Computed values

Calculations on hexagonal wurtzite Al₀.₆₇Sc₀.₃₃N with a cation-site Si fraction of 4.17% and an anion-site C fraction of 4.17% (stress-free, one quasi-random Al30Sc16Si2C2N46 cell, lowest unconstrained path found for polarization reversal in 48 formula units) with r²SCAN+rVV10 yield a saddle-point volume per cation site of 23.21 Å3, a transition-state c/a ratio of 1.512 and a calculated electronic band gap (at the transition state) of 2.51 eV. Calculations on polar orthorhombic (Pca21) HfO₂ with Gd on 6.25% of the cation sites and compensating vacancies on 1.56% of the O sites ((111) film at -1% biaxial strain, one quasi-random Hf30Gd2O63 cell, uniform polarization reversal through the tetragonal structure) with r²SCAN+rVV10 (remark: 4f levels left out) yield a saddle-point volume per cation site of 33.33 Å3 and a calculated electronic band gap (at the transition state) of 4.19 eV. Calculations on layered hexagonal AlN alloyed with Sr and Ge (8.33% and 8.33% of the cation sublattice, respectively), flat layers imposed (stress-free, one quasi-random Al40Sr4Ge4N48 cell) with r²SCAN+rVV10 yield a cell volume per cation of 21.14 Å3 and a c/a ratio of 1.271. Calculations on layered hexagonal (held flat) AlN with O on 6.25% of anion sites and compensating vacancies on 2.08% of cation sites (clamped to the wurtzite phase's (0001) plane at +1% biaxial strain, Al47N45O3 cell) with r²SCAN+rVV10 yield a cell volume per cation of 18.41 Å3, a c/a ratio of 1.380 and a mean in-plane stress (tensile positive) of -26.5 GPa. Calculations on polar orthorhombic (Pca21) Hf₀.₅Zr₀.₅O₂ with Mg on 3.12% of the cation sites and compensating vacancies on 1.56% of the O sites ((001) film at +1% biaxial strain, one quasi-random Zr16Hf15MgO63 cell, lowest unconstrained path found for polarization reversal in 32 formula units) with r²SCAN+rVV10 (remark: the saddle is unconfirmed) yield a saddle-point volume per cation site of 34.34 Å3 and a calculated electronic band gap (at the transition state) of 4.15 eV. With r²SCAN+rVV10, we obtain for polar orthorhombic (Pca21) Hf₀.₂₅Zr₀.₇₅O₂ with La on 6.25% of the cation sites and compensating vacancies on 1.56% of the O sites (stress-free, one quasi-random Zr23Hf7La2O63 cell, uniform polarization reversal with oxygen crossing the cation planes, through Pbcm) a saddle-point volume per cation site of 33.68 Å3 and a calculated electronic band gap (at the transition state) of 3.96 eV. Calculations on In/Y co-substituted wurtzite AlN with cation-site fractions of 16.7% In and 16.7% Y (stress-free, one quasi-random Al32In8Y8N48 cell, uniform polarization reversal through the layered hexagonal structure) with r²SCAN+rVV10 yield a saddle-point volume per cation site of 23.51 Å3, a transition-state c/a ratio of 1.297 and a calculated electronic band gap (at the transition state) of 2.06 eV. Calculations on La,H-codoped polar orthorhombic HfO₂ (Pca2₁) with La on 6.25% of cation sites and H on 3.12% of anion sites (stress-free, one quasi-random Hf30La2O62H2 cell, uniform polarization reversal through the tetragonal structure) with r²SCAN+rVV10 (remark: the tetragonal structure is distorted) yield a saddle-point volume per cation site of 33.92 Å3 and a calculated electronic band gap (at the transition state) of 4.76 eV. Calculations on Sc,W-codoped polar orthorhombic Hf₀.₅Zr₀.₅O₂ (Pca2₁) with 6.25% Sc and 3.12% W on the cation sites (stress-free, one quasi-random Zr15Hf14Sc2WO64 cell, uniform polarization reversal through the tetragonal structure) with r²SCAN+rVV10 yield a saddle-point volume per cation site of 33.52 Å3 and a calculated electronic band gap (at the transition state) of 3.06 eV. With r²SCAN+rVV10, we obtain for orthorhombic antipolar HfO₂ (space group No. 61, Pbca) containing lanthanum on 6.25% of its cation sites and charge-balancing oxygen vacancies on 1.56% of its O sites (clamped to the polar phase's (001) plane at +3% biaxial strain, in its own lowest orientation, one quasi-random Hf30La2O63 cell) a cell volume per cation of 34.57 Å3 and a mean in-plane stress (tensile positive) of 9.9 GPa. Calculations on antipolar orthorhombic (Pbca) ZrO2 with S on 6.25% of the anion sites (stress-free, Zr32O60S4 cell) with r²SCAN+rVV10 yield a cell volume per cation of 34.87 Å3. With r²SCAN+rVV10, we obtain for layered hexagonal AlN alloyed with Sr and Zr (4.17% and 4.17% of the cation sublattice, respectively), flat layers imposed (stress-free, one quasi-random Al44Sr2Zr2N48 cell) a cell volume per cation of 20.59 Å3 and a c/a ratio of 1.269. Calculations on antipolar orthorhombic ZrO₂ (space group 61, Pbca) with Al occupying 6.25% of cation sites and compensating vacancies on 1.56% of O sites, dopant layers filling adjacent cation planes in turn along the polar phase's c axis (stress-free, Zr30Al2O63 cell) with r²SCAN+rVV10 yield a cell volume per cation of 33.23 Å3. Calculations on polar orthorhombic (Pca21) HfO2 with Ba on 6.25% of the cation sites and Ta on 12.5% of the cation sites (stress-free, one quasi-random Hf26Ta4Ba2O64 cell, uniform polarization reversal with oxygen crossing the cation planes, through Pbcm) with r²SCAN+rVV10 yield a saddle-point volume per cation site of 33.48 Å3 and a calculated electronic band gap (at the transition state) of 3.64 eV. With r²SCAN+rVV10, we obtain for Hf₀.₅Zr₀.₅O₂, polar orthorhombic phase (Pca21) ((011) film at -3% biaxial strain, one quasi-random Hf16Zr16O64 cell, uniform polarization reversal through the tetragonal structure) a saddle-point volume per cation site of 32.60 Å3 and a calculated electronic band gap (at the transition state) of 4.68 eV. With r²SCAN+rVV10, we obtain for Pca2₁ Hf₀.₅Zr₀.₅O₂ with 6.25% Sn on the cation sites (clamped to the polar phase's (001) plane at 0% biaxial strain, in its own lowest orientation, one quasi-random Hf15Zr15Sn2O64 cell) a cell volume per cation of 33.51 Å3 and a mean in-plane stress (tensile positive) of 0.0 GPa. Calculations on polar orthorhombic (Pca21) Hf₀.₅Zr₀.₅O₂ with Sc on 12.5% of the cation sites and compensating vacancies on 3.12% of the O sites ((111) film at 0% biaxial strain, one quasi-random Hf14Zr14Sc4O62 cell, uniform polarization reversal with oxygen crossing the cation planes, through Pbcm) with r²SCAN+rVV10 yield a saddle-point volume per cation site of 33.06 Å3 and a calculated electronic band gap (at the transition state) of 3.67 eV. With r²SCAN+rVV10, we obtain for layered hexagonal AlN alloyed with Mg and Si (8.33% and 8.33% of the cation sublattice, respectively), flat layers imposed (clamped to the wurtzite phase's (0001) plane at -1% biaxial strain, one quasi-random Al40Mg4Si4N48 cell) a cell volume per cation of 18.36 Å3, a c/a ratio of 1.454 and a mean in-plane stress (tensile positive) of -40.2 GPa. With r²SCAN+rVV10, we obtain for rock salt-type AlN:Be,Ti (25% Be, 25% Ti, relative to all cations) (stress-free, one quasi-random Al24Be12Ti12N48 cell) a cell volume per cation of 16.98 Å3. Calculations on Si-doped polar orthorhombic (Pca2_1) Hf₀.₅Zr₀.₅O₂ with Si on 6.25% of the cation sites and uncompensated vacancies on 1.56% of the O sites (stress-free, one quasi-random Hf15Zr15Si2O63 cell, uniform polarization reversal with the polar and spacer layers swapping roles) with r²SCAN+rVV10 yield a saddle-point volume per cation site of 33.31 Å3 and a calculated electronic band gap (at the transition state) of 1.57 eV. With r²SCAN+rVV10, we obtain for Sc,W-codoped polar orthorhombic ZrO₂ (Pca2₁) with 12.5% Sc and 6.25% W on the cation sites (stress-free, one quasi-random Zr26Sc4W2O64 cell, uniform polarization reversal with oxygen crossing the cation planes, through Pbcm) a saddle-point volume per cation site of 32.74 Å3 and a calculated electronic band gap (at the transition state) of 2.45 eV. With r²SCAN+rVV10, we obtain for B/La co-substituted wurtzite AlN with cation-site fractions of 8.33% B and 8.33% La (stress-free, one quasi-random Al40B4La4N48 cell, uniform polarization reversal through the layered hexagonal structure) a saddle-point volume per cation site of 21.06 Å3, a transition-state c/a ratio of 1.286 and a calculated electronic band gap (at the transition state) of 2.50 eV. Calculations on Zn/W co-substituted wurtzite GaN with cation-site fractions of 37.5% Zn and 12.5% W (stress-free, one quasi-random Ga24Zn18W6N48 cell, lowest unconstrained path found for polarization reversal in 48 formula units) with r²SCAN+rVV10 yield a saddle-point volume per cation site of 24.40 Å3 and a transition-state c/a ratio of 1.639. With r²SCAN+rVV10, we obtain for Al,Cl-codoped polar orthorhombic ZrO₂ (Pca2₁) with Al on 3.12% of cation sites and Cl on 1.56% of anion sites (stress-free, one quasi-random Zr31AlO63Cl cell, lowest unconstrained path found for polarization reversal in 32 formula units) a saddle-point volume per cation site of 34.27 Å3 and a calculated electronic band gap (at the transition state) of 4.54 eV. With r²SCAN+rVV10, we obtain for non-polar orthorhombic (Pbcn) HfO2 with Ce on 6.25% of the cation sites (clamped to the polar phase's (001) plane at +1% biaxial strain, in its own lowest orientation, one quasi-random Hf30Ce2O64 cell) a cell volume per cation of 37.62 Å3 and a mean in-plane stress (tensile positive) of 8.1 GPa. Calculations on La,H-codoped polar orthorhombic ZrO₂ (Pca2₁) with La on 3.12% of cation sites and H on 1.56% of anion sites (stress-free, one quasi-random Zr31LaO63H cell, uniform polarization reversal through the tetragonal structure) with r²SCAN+rVV10 yield a saddle-point volume per cation site of 34.31 Å3 and a calculated electronic band gap (at the transition state) of 4.53 eV. Calculations on Pbcn-phase HfO₂ with Y and W substituting 6.25% and 3.12% of the cations, respectively (stress-free, one quasi-random Hf29Y2WO64 cell) with r²SCAN+rVV10 yield a cell volume per cation of 36.71 Å3. With r²SCAN+rVV10, we obtain for layered hexagonal (held flat) ZnO with Cd on 25% of the cation sites (clamped to the wurtzite phase's (0001) plane at +3% biaxial strain, one quasi-random Zn36Cd12O48 cell) a cell volume per cation of 23.87 Å3, a c/a ratio of 1.379 and a mean in-plane stress (tensile positive) of -7.3 GPa. With r²SCAN+rVV10, we obtain for S-doped layered hexagonal ZnO, held flat, with S on 4.17% of anion sites (stress-free, Zn48O46S2 cell) a cell volume per cation of 23.00 Å3 and a c/a ratio of 1.320. With r²SCAN+rVV10, we obtain for rock salt-type AlN:B,Y (4.17% B, 4.17% Y, relative to all cations) (stress-free, one quasi-random Al44B2Y2N48 cell) a cell volume per cation of 17.13 Å3. With r²SCAN+rVV10, we obtain for polar orthorhombic (Pca21) Hf₀.₅Zr₀.₅O₂ with Zn on 3.12% of the cation sites and compensating vacancies on 1.56% of the O sites ((111) film at +2% biaxial strain, one quasi-random Zr16Hf15ZnO63 cell) a cell volume per cation of 34.32 Å3, a ⟨δ_polar⟩ of the anions from fluorite sites of 0.248 angstrom and a mean in-plane stress (tensile positive) of 6.7 GPa. Calculations on polar orthorhombic (Pca21) ZrO₂ with S on 1.56% of the anion sites (stress-free, Zr32O63S cell, uniform polarization reversal through the tetragonal structure) with r²SCAN+rVV10 yield a saddle-point volume per cation site of 34.16 Å3 and a calculated electronic band gap (at the transition state) of 3.68 eV.